We ran DD-PBE0 on HSE06 geometries on Te on O's site in monoclinic ZrO2 (space group P21/c) (charge +1, spin 1/2, on the O site with 3 Zr at a mean 2.09 Å, about C1 symmetry) (remark: this charge is never the stable one) and found that its total spin-up minus spin-down population of the O atoms is 0.41 electrons, its total spin-up minus spin-down population of the Te atoms is 0.45 electrons and its total spin-up minus spin-down population of the Zr atoms is 0.14 electrons.
We ran PBEsol on HSE06 geometries on Zr on Y's site in cubic Y2O3 (space group Ia-3) (charge 0, spin 1/2, on the Y site with 6 O at a mean 2.28 Å, about C3 symmetry) and found that its total spin-up minus spin-down population of the O atoms is 0.39 electrons, its total spin-up minus spin-down population of the Y atoms is 0.23 electrons and its total spin-up minus spin-down population of the Zr atoms is 0.39 electrons.